Ga6SeTe8 (space group P3m1) was studied in r²SCAN+rVV10, where its energy of formation equals -0.24 eV per atom.